{"compound": "triclinic ZrSi2GeO8", "space_group": "P-1, No. 2", "method": "PBE0", "calculated lowest direct bandgap [eV]": 5.201}